At the vdW-DF2 level, W(NtBu)2(NMe2)2 adsorbed on W(110), with half a layer of O in threefold hollows (2×1) (undissociated, 0.59 molecules/nm²) shows a shortest bond from adsorbate W to surface O of 2.33 Å.